Computed values

r²SCAN+rVV10 gives CaCd2Sb2(10-11) [P-3m1] an ionization potential of 4.12 eV. r²SCAN+U+rVV10 predicts that a (011) slab of chromium(II) phosphate (Cr3(PO4)2) [P2_1/c] has an ionization potential of 4.58 eV. r²SCAN+rVV10 predicts that SrCa2O3(10-12) [P-3m1] has an ionization potential of 4.04 eV. r2SCAN meta-GGA gives Sr2CaPd3O6(111) [Fmmm] an ionization potential of 4.27 eV. r2SCAN meta-GGA predicts that the (110) surface of K2TiO3 [Cmcm] has an ionization potential of 3.02 eV. r2SCAN meta-GGA gives a (110) slab of lithium nickel vanadate (LiNiVO4) [P4_322] an ionization potential of 5.93 eV. r2SCAN meta-GGA predicts that Na2Ca3Si3O10(10-1) [C2/c] has an ionization potential of 4.91 eV. optB86b-vdW gives the (0001) surface of MgTlAs [R-3m] an ionization potential of 3.55 eV. r2SCAN meta-GGA gives the (01-11) surface of Gd2O2(CN2) [P-3m1] an ionization potential of 5.48 eV. r²SCAN+rVV10 predicts that KNa3Ga4Se6(131) [C2/m] has an ionization potential of 4.69 eV. r2SCAN meta-GGA predicts that Pb2TeO5(100) [C2/c] has an ionization potential of 5.94 eV. r2SCAN meta-GGA predicts that Na2Sn2Ge2O7(0001) [P-3] has an ionization potential of 4.24 eV. r2SCAN meta-GGA predicts that NaLiO(001) [P4/nmm] has an ionization potential of 2.60 eV. r2SCAN meta-GGA gives Ag4(SO4)Te(100) [P2_13] an ionization potential of 6.20 eV. r2SCAN meta-GGA predicts that a (110) slab of gold(I) sulfide (Au2S) [Pn-3m] has an ionization potential of 5.94 eV. r2SCAN meta-GGA predicts that zinc-blende boron phosphide(110) [F-43m] has an ionization potential of 5.68 eV. r2SCAN meta-GGA gives a (100) slab of cerium(III) telluride (Ce2Te3) [Pnma] an ionization potential of 4.69 eV. r²SCAN+rVV10 predicts that Ge3Se4(100) [P2_12_12_1] has an ionization potential of 5.05 eV. r2SCAN meta-GGA gives Nb2As4O15(10-2) [P2_1] an ionization potential of 8.67 eV. r2SCAN meta-GGA predicts that Sc3AsTe3(100) [I4_132] has an ionization potential of 4.95 eV. r2SCAN meta-GGA predicts that the (100) surface of K2MgSnS4 [I-4] has an ionization potential of 6.13 eV. r2SCAN meta-GGA gives Mg4ZnO5(31-2) [C2/m] an ionization potential of 5.20 eV. r²SCAN+rVV10 predicts that Sb2Se2S(100) [Pnma] has an ionization potential of 5.32 eV. r2SCAN meta-GGA gives Ho2HgO4(001) [C2/m] (remark: 4f levels left out) an ionization potential of 6.40 eV.